Computed values

alpha-B, +1.5% uniaxial strain along [11-20], other dimensions held; DFT-r2SCAN; strain energy 2.134 meV atom⁻¹; σ (uniaxial, tension positive) 6.378 GPa
TiCsO6Cl (space group P312), +2.4% biaxial strain in the (0001) plane, other dimensions held; DFT-r2SCAN; strain energy 13.77 meV atom⁻¹; mean in-plane stress σ_∥ (positive = tensile) 5.694 GPa
GaAs, +1.5% uniaxial strain along [001]; Tersoff (force field); strain energy 1.543 meV atom⁻¹; σ (uniaxial, tension positive) 1.474 GPa
WO3 (space group P21/c), +3.6% shear strain between [001] and [010]; WC; strain energy 1.889 meV atom⁻¹; shearing stress 1.280 GPa
Ga3AlP2Sb2 (space group C2), -2% biaxial strain in the (100) plane; DFT-PBEsol; strain energy 6.584 meV atom⁻¹; mean in-plane stress σ_∥ (positive = tensile) -2.250 GPa
Mg3ZnTe4 (space group P-43m), +4.5% biaxial strain in the (111) plane, other dimensions held; DFT-PBEsol; strain energy 33.39 meV atom⁻¹; mean in-plane stress σ_∥ (positive = tensile) 3.385 GPa
Al2Ga2BAs5 (space group R3m), +0.5% biaxial strain in the (10-10) plane; PET-OMat-S+D3(BJ) (machine-learned potential); strain energy 0.503 meV atom⁻¹; mean in-plane stress σ_∥ (positive = tensile) 0.778 GPa
Mg5S4Te (space group I-4m2), +2.25% biaxial strain in the (001) plane; mBEEF; strain energy 4.027 meV atom⁻¹; mean in-plane stress σ_∥ (positive = tensile) 1.149 GPa